Computed values

C3H4N4 (space group P-1) by r2SCAN+rVV10 => shear modulus 8.5 GPa, Young's modulus 22.0 GPa, Poisson ratio 0.29, density 1.60 g/cm³, hydrostatic bulk modulus 15.2 GPa, universal anisotropy index 9.7
Ti3PtGa2 (space group P4/mmm) by DFT-r2SCAN => shear modulus 86.9 GPa, Young's modulus 218 GPa, Poisson ratio 0.25, density 8.54 g/cm³, hydrostatic bulk modulus 146 GPa, universal anisotropy index 0.57
Sr<sub>2</sub>IrSbN (space group P4/mmm) by r2SCAN+rVV10 => shear modulus 31.3 GPa, Young's modulus 81.9 GPa, Poisson ratio 0.31, density 6.93 g/cm³, hydrostatic bulk modulus 58.0 GPa, universal anisotropy index 5.0
TiNb<sub>3</sub>(PO<sub>4</sub>)<sub>6</sub> (space group P1) by r2SCAN+U => shear modulus 34.4 GPa, Young's modulus 89.2 GPa, Poisson ratio 0.30, density 3.07 g/cm³, hydrostatic bulk modulus 66.3 GPa, universal anisotropy index 1.5